First-principles data

At the MACE-MPA-0 (machine-learned potential) level, WN (tungsten mononitride) (P6$_{3}$mc) (initialized in the wurtzite phase) (remark: doubtful) shows a structural energy difference relative to the P63mc form of 56.17 meV atom⁻¹. At the PET-OMat-S+D3(BJ) (machine-learned potential) level, InSeBr (P3m1) shows a structural energy difference relative to the P63mc form of 0.04 meV atom⁻¹. According to HSE, GeInP (R3m) (remark: doubtful: it includes the strain energy of another functional's geometry) has a structural energy difference relative to the P63mc form of -11.12 meV atom⁻¹. According to RPA@r²SCAN, AgGaNiSc (F-43m) has a structural energy difference relative to the P63mc form of 35.67 meV atom⁻¹.